{"compound": "ordered NbSI₀.₅Cl₀.₅", "space_group": "Imm2", "method": "HSE06", "calculated least direct gap [eV]": 0.92, "calculated band gap with spin-orbit coupling [eV]": 0.92, "calculated least direct gap with spin-orbit coupling [eV]": 0.92}
{"compound": "PtC₆N₄H₁₂Cl₂", "space_group": "P1̄", "method": "r²SCAN+rVV10", "mean Bader basin volume (Pt) [Å³]": 22.2, "mean Bader basin volume (C) [Å³]": 8.6, "mean Bader basin volume (N) [Å³]": 14.3, "mean Bader basin volume (H) [Å³]": 6.2, "mean Bader basin volume (Cl) [Å³]": 30.4}
{"compound": "RbAgMnCl₄", "space_group": "P2₁/m", "method": "r²SCAN+U+rVV10", "energy of formation [eV/atom]": -1.48}
{"compound": "HgNbI₆", "space_group": "C2/m", "method": "r²SCAN+rVV10 shifted to the HSE06 gap", "calculated onset above band gap [eV]": 0.12, "onset of direct absorption at 10 per μm [eV]": 1.68, "efficiency of an ideal solar cell 0.5 μm thick by direct absorption [%]": 28.9}
{"compound": "Li₄ZnNpO₆", "space_group": "C2", "method": "r2SCAN", "volume [Å³/atom]": 9.8}
{"compound": "K₄Zn₃SnF₁₂", "space_group": "Im3̄m", "method": "r2SCAN", "energy of formation [eV/atom]": -2.73}
{"compound": "ZrNiZn₂", "space_group": "F4̄3m", "method": "r2SCAN", "interband ε2 (0.5 eV)": 7.9, "interband ε2 (0.75 eV)": 37, "interband ε2 (1 eV)": 50, "interband ε2 (1.25 eV)": 36, "interband ε2 (1.5 eV)": 29, "interband ε2 (2 eV)": 15}
{"compound": "Y₃Rh₂Ge₃", "space_group": "Cmcm", "method": "r2SCAN", "absorption of a small sphere in water (400 to 700 nm) [μm²/μm³]": 17, "absorption of a small sphere in water (700 to 1350 nm) [μm²/μm³]": 6.3}
{"compound": "AcPaNi₂Si₂", "space_group": "P3̄m1", "method": "r2SCAN", "volume [Å³/atom]": 19.8}
{"compound": "CsNpF₆", "space_group": "R3̄", "method": "r2SCAN", "nearest neighbours (Np–F) [Å]": 2.07, "nearest neighbours (Cs–F) [Å]": 3.10}
{"compound": "LaCuSi", "space_group": "P6̄m2", "method": "r2SCAN", "wavelength (dip in reflectance) [nm]": 520, "reflectance (dip in reflectance) [%]": 39}
{"compound": "CrAu₅", "space_group": "Cmmm", "method": "r2SCAN", "bulk modulus [GPa]": 144}
{"compound": "MgPdZn₂", "space_group": "I4/mmm", "method": "r2SCAN", "reflectance (450 nm) [%]": 64, "reflectance (550 nm) [%]": 62, "reflectance (633 nm) [%]": 63, "reflectance (650 nm) [%]": 64}
{"compound": "BaSnF₆ (barium hexafluorostannate)", "space_group": "R3̄", "method": "r²SCAN shifted to the HSE06 gap", "refractive index at long wavelengths": 1.51, "electronic permittivity": 2.28, "refractive index at 589 nm": 1.52, "birefringence at long wavelengths": 0.024, "birefringence at 589 nm": 0.025, "Abbe number": 92}
{"compound": "MnCuZnGa", "space_group": "Pmmm", "method": "r2SCAN", "electrons per atom (filled shells, Ga 4s)": 1.4, "band centre from the Fermi level (filled shells, Ga 4s) [eV]": -7.00, "electrons per atom (filled shells, Ga 4p)": 3.0, "band centre from the Fermi level (filled shells, Ga 4p) [eV]": -3.74}
{"compound": "SrPd₂In₃", "space_group": "Cmcm", "method": "r2SCAN", "unscreened plasma energy of free electrons [eV]": 4.35, "least unscreened plasma energy over polarisations [eV]": 3.45, "lowest plasmon [eV]": 11.30, "plasmonic quality −ε1/ε2 at 633 nm": 0.27, "sunlight absorbed by an opaque piece [%]": 39, "daylight through a 10 nm film [%]": 29}